We ran r2SCAN + T-matrix and Boltzmann transport on Fe_In in ZnInGaO4 (R3m) (ordered configuration, +1 charge state, 4 unpaired spins, carrier scattering excluded, defect density 1e20 cm⁻³) (remark: this method missed its lab check on dopants that give free carriers; leaves out scattering by the defect's spin or reorientation; the change in the bonds probably reaches beyond the atoms calculated; the real, disordered material conducts heat much less well) and found that its mode-averaged phonon scattering rate at 0.5 THz due solely to defect-induced mass disorder is 0.0041 ns⁻¹, its mode-averaged phonon scattering rate at 1 THz due solely to defect-induced mass disorder is 0.063 ns⁻¹, its mode-averaged phonon scattering rate at 1.5 THz due solely to defect-induced mass disorder is 0.33 ns⁻¹, its mode-averaged phonon scattering rate at 2 THz due solely to defect-induced mass disorder is 0.74 ns⁻¹, its mode-averaged phonon scattering rate at 3 THz due solely to defect-induced mass disorder is 12 ns⁻¹ and its mode-averaged phonon scattering rate at 4 THz due solely to defect-induced mass disorder is 14 ns⁻¹.